[DFT (r2SCAN)] amorphous InGaZnO4 (cooled at 270 K/ps), Zn atom (bonded to 4 O; 3.20 Å from the defect) at an O vacancy (charge +2; the missing O was bonded to 1 In, 1 Ga and 1 Zn; nearest metals Zn at 1.7 Å, In at 2.1 Å, Ga at 2.9 Å, Zn at 3.2 Å and Zn at 3.5 Å) (remark: such values missed their lab check; a learned potential made the glass; includes a lasting rearrangement of the glass): ⁶⁷Zn C_Q = -25.3 MHz, EFG asymmetry parameter η = 0.57
[LAK on r2SCAN geometries] amorphous In-Zn oxide (In:Zn = 1:5), Zn atom (bonded to 4 O; 3.61 Å from the defect) at an O vacancy holding one H (charge +1; as H on metal; the missing O was bonded to 4 Zn; nearest metals Zn at 2.0 Å, Zn at 2.1 Å, Zn at 2.2 Å, Zn at 2.6 Å and Zn at 3.6 Å) (remark: such values missed their lab check; a learned potential made the glass; includes a lasting rearrangement of the glass): ⁶⁷Zn C_Q = 23.9 MHz
[LAK on r2SCAN geometries] amorphous 1:1:4 indium-gallium-zinc oxide, Zn atom (bonded to 3 O and 1 H; to 4 O without the defect; 1.73 Å from the defect) at an O vacancy holding one H (charge +1; as H on metal; the missing O was bonded to 4 Zn; nearest metals Zn at 2.1 Å, Zn at 2.3 Å, Zn at 2.4 Å, Zn at 2.6 Å and Zn at 3.3 Å) (remark: such values missed their lab check; a learned potential made the glass; includes a lasting rearrangement of the glass): ⁶⁷Zn C_Q = -17.6 MHz
[DFT (r2SCAN)] non-crystalline In-Zn oxide of metal composition In:Zn = 1:3, Zn atom (bonded to 4 O; 3.17 Å from the defect) at an O vacancy (charge +2; the missing O was bonded to 2 In and 2 Zn; nearest metals In at 1.6 Å, Zn at 2.8 Å, In at 2.8 Å, Zn at 3.2 Å and Zn at 3.2 Å) (remark: such values missed their lab check; a learned potential made the glass; includes a lasting rearrangement of the glass): ⁶⁷Zn C_Q = 28.4 MHz, EFG asymmetry parameter η = 0.54
[HSE06 on r2SCAN geometries] amorphous Ga-Zn oxide (Ga:Zn = 1:2), Zn atom (bonded to 4 O; 2.49 Å from the defect) at interstitial H (charge +1; as a hydroxyl; nearest metals Zn at 2.3 Å, Zn at 2.4 Å, Ga at 2.5 Å, Zn at 2.5 Å and Zn at 2.6 Å) (remark: such values missed their lab check; a learned potential made the glass): ⁶⁷Zn C_Q = 21.3 MHz
[LAK on r2SCAN geometries] amorphous 1:1:2 indium-gallium-zinc oxide, Zn atom (bonded to 4 O; 3.94 Å from the defect) at interstitial H (charge -1; as H on metal; nearest metals In at 1.8 Å, In at 1.9 Å, Zn at 2.2 Å, Zn at 2.9 Å and Zn at 3.2 Å) (remark: such values missed their lab check; a learned potential made the glass; usually not the lowest form at this charge; includes a lasting rearrangement of the glass): ⁶⁷Zn C_Q = 17.9 MHz
[LAK on r2SCAN geometries] amorphous 5:1:3 indium-gallium-zinc oxide, Zn atom (bonded to 5 O at 2.01 to 2.21 Å), defect-free, quenched sample 1 (remark: such values missed their lab check; a learned potential made the glass): ⁶⁷Zn C_Q = 14.0 MHz
[LAK on r2SCAN geometries] non-crystalline Ga-Zn oxide of metal composition Ga:Zn = 1:1, Zn atom (bonded to 4 O; 3.14 Å from the defect) at an O vacancy holding one H (charge -1; as H on metal; the missing O was bonded to 2 Ga and 2 Zn; nearest metals Ga at 1.5 Å, Ga at 1.6 Å, Zn at 1.9 Å, Zn at 2.4 Å and Zn at 2.9 Å) (remark: such values missed their lab check; a learned potential made the glass; metals trap two of the electrons, and in HSE06 such forms are almost never as stable as charge +1; the sign means little, as η is near 1): ⁶⁷Zn C_Q = -23.6 MHz